{"compound": "the reaction cyclo[CH2CH2CH2CH2CHCH]* → cyclo[CH2CH2CH2CHCHCH]* + H* on Si-terminated Mo3Si(110)", "method": "harmonic transition-state theory on rev-vdW-DF2", "remark": "this method missed its lab check on barriers", "log10(kf/s⁻¹) at 200 °C": 8.5, "log10(kf/s⁻¹) at 300 °C": 9.0, "log10(kf/s⁻¹) at 400 °C": 9.4, "log10 of the reverse rate constant in s⁻¹ at 300 °C, per site at unit coverages": 8.6, "log10 of the reactive sticking probability at 300 °C": -2.2}
{"compound": "amorphous Si3N4, surface groups: 4.3 NH2/nm² + 4.3 NH/nm²", "system": "pentakis(dimethylamido)tantalum adsorbed, surface cell area 1.16 nm²", "method": "transition-state theory on r²SCAN+rVV10", "remark": "not checked against measurements; one patch of a glass that a learned potential made; the slab has a lower form", "Arrhenius Ea for molecular desorption at 250 °C [eV]": 0.94, "log10(ν_des / s⁻¹) for desorption of the intact molecule at 250 °C": 19.0, "log10(k_des/s⁻¹) for molecular desorption at 150 °C": 7.8, "log10(k_des/s⁻¹) for molecular desorption at 250 °C": 10.0, "log10(k_des/s⁻¹) for molecular desorption at 350 °C": 11.4, "log10(k_des/s⁻¹) for molecular desorption at 450 °C": 12.4}
{"compound": "a-SiO2 surface at a coverage of 4.1 OH/nm²", "system": "band of the umbrella of CH3 bonded to N (mixed with the antisymmetric deformation of CH3 bonded to N; 4 modes per cell) at the reacting site before the step O-H* + O-Hf(C5H5)(NMe2)2* → (O)2Hf(C5H5)(NMe2)* + HNMe2 (earlier: HfCp(NMe2)3 binds at O-H and loses NMe2 as HNMe2), 1.5 nm² surface cell", "method": "rev-vdW-DF2", "remark": "not checked against measurements; one small patch, and a learned potential made the glass", "IR intensity per cell with the field normal to the surface [km/mol]": 2.1}
{"compound": "a-InZnO (In:Zn = 5:1)", "system": "O atom (bonded to 4 In; 3.93 Å from the defect) at interstitial H (charge -1; as H on metal; nearest metals In at 1.9 Å, In at 2.0 Å, In at 2.7 Å, In at 2.9 Å and In at 3.4 Å)", "method": "LAK on r²SCAN geometries", "remark": "such values missed their lab check; a learned potential made the glass; usually not the lowest form at this charge; includes a lasting rearrangement of the glass", "¹⁷O NMR quadrupolar coupling parameter C_Q [MHz]": -3.20}